Calculated properties

Within PET-MAD-S 1.6 (machine-learned potential), Be2Zn4Se4STe [P1] (remark: without LO-TO splitting) is found to have a top zone-centre optical mode of 477 cm⁻¹.

Within HSE06, Na₂LiMoF₆ [#225] (remark: without LO-TO splitting) is found to have a top zone-centre optical mode of 590 cm⁻¹.

Within HISS, ordered Sc₀.₂₅Al₀.₇₅N [#38] is found to have a theoretical VBM–CBM gap of 5.14 eV.

ordered SrSe₀.₇₅Te₀.₂₅ [#139] was studied in PBEsol (remark: doubtful), where its CBM effective mass equals 0.36 m_0.

In₂H₂O₂SeS [#6] was studied in LDA (remark: doubtful: it includes the strain energy of another functional's geometry), where its alloy formation enthalpy from the P21/m parent compounds InHOSe and InHOS equals 5.953 meV/atom.

Ba8Ge2AsP [I4/mmm] was studied in r2SCAN, where its density of states within about 0.4 eV of the Fermi energy equals 0.525 states/eV per atom, its highest zone-center phonon frequency of the computed cell equals 172.4 cm⁻¹ and its alloy formation enthalpy from the P4/mmm parent compounds Ba₄GeP and Ba₄GeAs equals 0.394 meV/atom.

Ti4ZrS5Se5 [P3m1] was studied in optB88-vdW (remark: doubtful: it includes the strain energy of another functional's geometry), where its E_f equals -1.37 eV atom⁻¹.

Within r2SCAN, Cu₂HgSiS₄ [#121] is found to have a CBM effective mass of 0.18 m_0.

Ag₂ZnSnS₄ [#121] (+1.5% isotropic strain within the (001) plane) was studied in CAM-B3LYP (remark: without LO-TO splitting), where its top zone-centre optical mode equals 342 cm⁻¹.

CaHfTiPt₂ [#119] was studied in PET-OMAD-S (machine-learned potential), where its E_f equals -0.79 eV atom⁻¹.

Within PBEsol+D3(BJ), Ag2Cu2BiSb [P-4m2] is found to have a density of states within about 0.4 eV of the Fermi energy of 0.367 states/eV per atom.

Within r2SCAN+rVV10, CrAl₃ [#139] (remark: not the ground state) is found to have a net magnetization of 0.52 μB per atom.

Cu3Au-type Ni₃Sn (ε = +1.6% along [001], all other strain components zero) was studied in HSE06, where its lowest optical phonon frequency at Γ (imaginary shown as negative) equals 135.2 cm⁻¹.

Within r2SCAN, Ti₃Sn [#223] is found to have a V/N of 17.9 Å3/atom.

Within HSEsol, CaHgNi₄ [#216] (remark: doubtful: the cells may be in different spin or electronic states, so their differences needn't come from the stated change) is found to have a V/N of 14.0 Å3/atom.

K3Ag2AuCl6 [C2/m] was studied in DD-PBE0, where its theoretical VBM–CBM gap equals 7.24 eV.